We ran RPBE//r²SCAN+rVV10 on the reaction HI(g) → I(surface) + 1/2 H2(g) on initially unpassivated ruthenium (0001) surface with iodine adsorbed to an areal density of 11.9 atoms/nm² (periodic surface cell, 0.76 nm² in area) (remark: r2SCAN+rVV10 missed its lab check; a rebuilt layer, which a real surface needn't reach) and found that its mean reaction energy between zero coverage and this coverage is -0.47 eV.
We ran RPBE//r²SCAN+rVV10 on the reaction O(surface) + 1/2 S2(g) → S(surface) + 1/2 O2(g) on initially bare rutile TiO2(110), after replacing 3.5 O per nm² by S (periodic surface cell, 1.15 nm² in area) (remark: not checked against measurements; sensitive to the slab's thickness) and found that its mean reaction energy between zero coverage and this coverage is 2.39 eV.
When the reaction OH(surface) + HBr(g) → Br(surface) + H2O(g) on GaN(10-10) passivated by one OH on each outermost Ga and one H on each outermost N, after replacing 1.0 OH per nm² by Br (periodic surface cell, 0.99 nm² in area) is calculated with HSE06//r²SCAN+rVV10 (remark: not checked against measurements), the mean reaction energy between zero coverage and this coverage is -0.64 eV.
When the reaction O(surface) + 2 HCl(g) → 2 Cl(surface) + H2O(g) on clean SrO-terminated tetragonal SrTiO3(001) surface after substitution of 5.0 O nm⁻² by 2 Cl each (periodic surface cell, 1.21 nm² in area) is calculated with r²SCAN+rVV10 (remark: not checked against measurements; a rebuilt layer, which a real surface needn't reach), the mean reaction energy between zero coverage and this coverage is -2.52 eV and the average reaction energy from 2.5 per nm² to this coverage is -1.92 eV.